Simulation summary

According to RPBE, KCaZrBiO6 [F-43m] has an electron effective mass of 0.35 m₀.

According to GGA-PBE, alpha-GeTe (-1.5% biaxial strain parallel to (0001)) (remark: doubtful: the gap is so narrow that the bands may be inverted) has an electron effective mass of 0.08 m₀.

At the r2SCAN meta-GGA level, In3GaS6 [No. 146] (+3% biaxial strain parallel to (0001)) shows an electron effective mass of 0.08 m₀.

At the rSCAN level, rutile-type CaBr2 (+2% uniaxial deformation along [110]) shows an electron effective mass of 0.71 m₀.

At the GGA-PBEsol level, SnGeSi2O8 [Pmmm] shows an electron effective mass of 0.29 m₀.

According to GLLB-SC, cotunnite (PbCl2) [No. 62] (+4.5% biaxial strain parallel to (001)) (remark: doubtful) has an electron effective mass of 1.02 m₀.

At the GGA-PBEsol level, Mg4Zn3O7 [R-3m] (+0.75% uniaxial strain along [0001]) shows an electron effective mass of 0.29 m₀.

At the GGA-PBEsol level, NaAuC2N2 [No. 148] (at 5 gigapascals) shows an electron effective mass of 0.04 m₀.